{"formula": "Cd7BeIn16Br32", "sg": "C2/m", "xc": "HSEsol", "net magnetization [μB/atom]": 0.00}
{"formula": "Tl2CdBr2Cl2", "sg": "I4/mmm", "case": "(001) surface", "xc": "r²SCAN+rVV10", "VBM depth below vacuum [eV]": 6.77}